Calculated properties

When Ga2Co4Y2La (space group C2/m) (+2.25% strain applied along the [001] axis) is calculated with DFT (r2SCAN), the net spin moment is 0.57 μ_B/atom.